the decomposition of surface-bound MoO$_{2}$Cl$_{2}$ to surface-bound MoO$_{2}$Cl and Cl on Mo(110) with 10.7 coadsorbed Si atoms per nm² (lateral cell area: 1.12 nm²) was studied in r²SCAN+rVV10//rev-vdW-DF2 (remark: the same calculation in rev-vdW-DF2 missed its lab check on clean surfaces' barriers), where its TS energy vs. gas-phase reactant equals -2.37 eV and its transition-state destabilization relative to the clean surface, both energies referenced to the gas (positive = less stable) equals 2.68 eV.

Within r²SCAN+rVV10//rev-vdW-DF2, the reaction Ru(PhEt)(chd)* → Ru(chd)* + PhEt* on Ru(0001) precovered with 5.0 O per nm² (1.59 nm² cell, PhEt: ethylbenzene, chd: 1,3-cyclohexadiene) (remark: the same calculation in rev-vdW-DF2 missed its lab check on clean surfaces' barriers; any barrier to entering the layer is left out; DFT didn't follow the whole path; the saddle is mainly another motion than the bond's breaking) is found to have a TS energy vs. gas-phase reactant of -1.13 eV.